Simulation summary

Task: estimate the rev-vdW-DF2 result for orthorhombic ordered Sn<sub>0.5</sub>Ge<sub>0.5</sub>Te (Pmn2<sub>1</sub>).
Answer: volume 30.0 Å³ per atom